Calculated properties

ordered In$_{0.5}$Al$_{0.5}$As$_{0.25}$Sb$_{0.75}$ in Pmm2 / HSE06 / theoretical smallest direct gap: 0.984 eV
sulvanite-type Cu$_3$TaS$_4$ in P$\bar{4}$3m / r²SCAN / theoretical smallest direct gap: 2.547 eV
luzonite Al$_{0.25}$Ga$_{0.75}$As in P$\bar{4}$3m / HSE06 / theoretical smallest direct gap: 1.674 eV [experimental value: Al0.25Ga0.75As (alloy, F-43m): band gap = 1.81 eV (film, 300 K, direct, reflectivity)]
ordered Ge$_{0.5}$Sn$_{0.5}$O$_2$ in Cmmm, -3% axial strain in the [010] direction / HSE06@PBE / theoretical smallest direct gap: 2.923 eV
K3IBr2 in P-3m1 / HSE06 / theoretical smallest direct gap: 4.652 eV
Pb$_2$HfSnO$_6$ in P4/mmm / HSE06@PBE / theoretical smallest direct gap: 3.627 eV
Sr$_2$GaTaO$_6$ in I4/m, +1% (001) biaxial strain / HSE06@PBE / theoretical smallest direct gap: 5.890 eV
CsO in Immm, +3% axial strain in the [001] direction / HSE06@PBE / theoretical smallest direct gap: 3.483 eV
MgTaNbO$_6$ in P4$_2$nm, +2.25% biaxial (001) strain at constant perpendicular cell length / HSE06@PBE / theoretical smallest direct gap: 4.290 eV
Ga2SeS in P-3m1 / PBE0@PBE / theoretical smallest direct gap: 2.719 eV
SnPbZrTiO$_6$ in Imm2 / r²SCAN / theoretical smallest direct gap: 2.515 eV
Pb2HfTiO6 in P4mm / SCAN / theoretical smallest direct gap: 3.176 eV